Simulation summary

crystal  case  method  remark  shift of the vacuum level from the unmodified surface (against the potential deep in the slab) [eV]
β-Si3N4(10-10) with 4.5 NH2 and 4.5 NH per nm², after adsorbing 3.0 HF per nm²  1.32 nm² cell  r²SCAN+rVV10  -  0.08
monolayer H-terminated Ge(110) (one H per top Ge atom) after uptake of a further 8.8 H atoms per nm²  1.36 nm^2 surface supercell  r²SCAN+rVV10  a rebuilt layer, which a real surface needn't reach; this method missed its lab check on level shifts  0.06
H-covered 4H-SiC(112̄0) (bare starting surface, 29.8 H nm⁻²)  1.07 nm^2 surface supercell  rev-vdW-DF2//r²SCAN+rVV10  a rebuilt layer, which a real surface needn't reach; r2SCAN+rVV10 missed its lab check on level shifts  -0.66
GaN(101̄0), initially unterminated, after 4.1 N/nm² were exchanged for 3 F each  0.99 nm^2 surface supercell  r²SCAN+rVV10  -  2.49
reconstructed hydroxylated tetragonal SrTiO₃(001), SrO-terminated, with OH bridging two Sr and lattice OH, after replacing 0.8 OH per nm² by F  1.21 nm^2 surface supercell  r²SCAN+rVV10  -  0.28
rearranged form of fluorinated α-Al2O3(1-102), with terminal F and bridging F, after replacing 1.6 O per nm² by 2 F each  1.22 nm^2 surface supercell  HSE06//r²SCAN+rVV10  a rebuilt layer, which a real surface needn't reach  1.08
α-quartz SiO2(10-10) with 7.6 vicinal silanols per nm², after replacing 5.3 OH per nm² by F  1.31 nm^2 surface supercell  rev-vdW-DF2//r²SCAN+rVV10  -  0.43